Computed values

NiHCl4 (P-1) / DFT-HSE06 / computed least direct gap: 3.00 eV
Cr2TiSe6 (C2/m) / r2SCAN+rVV10 / plasma frequency: 2.64 eV / rms Fermi velocity: 3.67 ×10⁵ m/s / resistivity times mean free path: 29.0 ×10⁻¹⁶ Ω m² / lowest plasma frequency: 1.80 eV / highest plasma frequency: 3.27 eV / resistivity times mean free path along best axis: 17.3 ×10⁻¹⁶ Ω m²
C8H8Cl4N4Zn (Cmcm, orthorhombic) / r2SCAN+rVV10 / gap slope with pressure: -69.5 meV/GPa / computed gap slope with log volume: 1.33 eV / computed least direct gap slope with log volume: 1.30 eV / hydrostatic bulk modulus: 19.1 GPa
MgHF3 (P21/m, monoclinic) / r2SCAN + spin-orbit coupling / valence spin splitting: 0.00 meV / valence spin splitting coefficient α: 0.00 eV Å / conduction spin splitting: 0.00 meV / conduction spin splitting coefficient α: 0.00 eV Å